First-principles data

1. HfCo5 (F-43m, cubic), Cu substituting for Co (Cu_Co) (16-fold site), substitution level 1/20: DFT-PBEsol unit-cell parameter a 6.609 Å, average of the 16 shortest interatomic distances from the doping site 2.780 Å, relative change in volume per atom 0.270 %
2. LaAuSn (P63mc): DFT-PBEsol volume 25.2 A^3/atom
3. PuIn(110) surface (P4/mmm, tetragonal), 6.6 Å thick: DFT (LDA) magnetic moment 2.78 Bohr magnetons per atom
4. SnAu, thin film exposing the (110) face, t ≈ 15 Å, outermost Sn atoms replaced with Al: DFT-PBEsol (remark: doubtful) work function φ 4.72 eV